DFT results

At the r²SCAN+rVV10 level, trigonal PtVSbS6 in P312, #149 (remark: the magnetic order is undecided) shows a max. atomic moment of 1.61 μB and a net magnetization of 0.00 T. At the r2SCAN level, FeGaB in P-6m2 shows a max. atomic moment of 1.80 μB, a net magnetization of 0.00 T, an unsigned degree of spin polarisation at EF of 0.00 % and a ferromagnetic stabilization energy relative to the lowest competing magnetic order of -154 meV per magnetic atom. At the r2SCAN level, monoclinic In2HfTi2Mo4S14 in P21, #4 (remark: the magnetic order is undecided) shows a max. atomic moment of 0.63 μB, a net magnetization of 0.00 T, an unsigned degree of spin polarisation at EF of 0.00 % and a ferromagnetic stabilization energy relative to the lowest competing magnetic order of -2 meV per magnetic atom. At the PBEsol level, hexagonal Nb3V2N6 in P63/mcm, #193 shows a max. atomic moment of 0.30 μB, a net magnetization of 0.07 T, an unsigned degree of spin polarisation at EF of 24 % and a ferromagnetic stabilization energy relative to the lowest competing magnetic order of 5 meV per magnetic atom. At the r2SCAN level, orthorhombic La2NiN3 in Immm, #71 shows a max. atomic moment of 0.41 μB, a net magnetization of 0.13 T, an unsigned degree of spin polarisation at EF of 82 % and a ferromagnetic stabilization energy relative to the lowest competing magnetic order of 11.1 meV per magnetic atom. At the r2SCAN level, monoclinic Ca2AlOsO6 in P21/c, #14 shows a max. atomic moment of 1.32 μB, a net magnetization of 0.00 T and a ferromagnetic stabilization energy relative to the lowest competing magnetic order of -51 meV per magnetic atom. At the r²SCAN+U level, hexagonal FeInO3 in P63/mmc shows a max. atomic moment of 3.84 μB, a net magnetization of 0.00 T and a ferromagnetic stabilization energy relative to the lowest competing magnetic order of -190 meV per magnetic atom. At the HSE06+D3 level, triclinic CrMoF7 in P-1, #2 (remark: the magnetic order is undecided) shows a max. atomic moment of 2.42 μB, a net magnetization of 0.00 T and a ferromagnetic stabilization energy relative to the lowest competing magnetic order of -13 meV per magnetic atom. According to r²SCAN+U, monoclinic TiV2O6 in C2/m, #12 (remark: the magnetic order is undecided) has a max. atomic moment of 0.78 μB, a net magnetization of 0.22 T and a ferromagnetic stabilization energy relative to the lowest competing magnetic order of 0.0 meV per magnetic atom. At the r²SCAN+U level, orthorhombic BaCr2RuO6 in Pnma, #62 (remark: the magnetic order is undecided) shows a max. atomic moment of 2.39 μB, a net magnetization of 0.00 T and a ferromagnetic stabilization energy relative to the lowest competing magnetic order of -37 meV per magnetic atom. According to r2SCAN, tetragonal BaMn4F12 in P4/mmm, #123 has a max. atomic moment of 3.79 μB, a net magnetization of 0.81 T, an unsigned degree of spin polarisation at EF of 100 % and a ferromagnetic stabilization energy relative to the lowest competing magnetic order of 22 meV per magnetic atom. At the r2SCAN level, cubic Co3MnN4 in P-43m, #215 (remark: the magnetic order is undecided) shows a max. atomic moment of 1.12 μB, a net magnetization of 0.28 T and an unsigned degree of spin polarisation at EF of 0.00 %.